According to r2SCAN, the tantalum nitride TaN [No. 189] (ε phase, uniaxial tension along [10$\bar{1}$0], other stresses relaxed) (remark: not checked against measurements) has an engineering tensile strain at the peak stress of 20 %.

At the r2SCAN level, W [No. 223] (A15 structure, uniaxial tension along [100], all other stress components relaxed) (remark: not checked against measurements; in r2SCAN an instability sets in before the peak) shows an engineering tensile strain at the peak stress of 32.5 %.

According to RPBE, Ge$_{3}$N$_{4}$ [No. 176] (β-Si$_{3}$N$_{4}$ structure, uniaxial tensile stress along [2$\bar{1}$$\bar{1}$0]) (remark: not checked against measurements; the crystal gives way abruptly) has an engineering tensile strain at the peak stress of 18.8 %.

At the PBEsol level, the barium fluoride BaF$_{2}$ [No. 225] (fluorite structure, uniaxial tension along [110], all other stress components relaxed) (remark: not checked against measurements; in r2SCAN an instability sets in before the peak) shows an engineering tensile strain at the peak stress of 25 %.

At the RPBE level, VAl3 [I4/mmm] (D022 structure, in tension along [001], other stresses relaxed) (remark: not checked against measurements; in r2SCAN an instability sets in before the peak) shows an engineering tensile strain at the peak stress of 25 %.

According to r2SCAN, ScN [Fm-3m] (in tension along [110], other stresses relaxed) (remark: not checked against measurements; in r2SCAN an instability sets in before the peak) has an engineering tensile strain at the peak stress of 30 %.

According to RPBE, Co [No. 194] (under [10$\bar{1}$0] uniaxial tensile stress) (remark: not checked against measurements; in PBEsol an instability sets in before the peak) has an engineering tensile strain at the peak stress of 25 %.

According to RPBE, the chromium silicide CrSi$_{2}$ [No. 180] (C40 structure, uniaxial tension along [10$\bar{1}$0], all other stress components relaxed) (remark: not checked against measurements) has an engineering tensile strain at the peak stress of 15 %.